When Fe$_3$Ni in Pm-3n is calculated with G₀W₀@PBEsol, the τ$_e$ at 2 eV (G₀W₀, PBEsol starting point) is 3.0 fs, the electron inelastic mean free path at 2 eV (G0W0 on top of PBEsol) is 0.8 nm, the electron inelastic mean free path at 5 eV (G0W0 on top of PBEsol) is 0.8 nm, the hole lifetime at 2 eV (G0W0 on PBEsol) is 3.2 fs, the hot-hole inelastic scattering length at 2 eV by G0W0 starting from PBEsol is 0.4 nm and the PBEsol-based G₀W₀ electron inelastic mean free path ratio (majority over minority spin) at 2 eV is 16.9.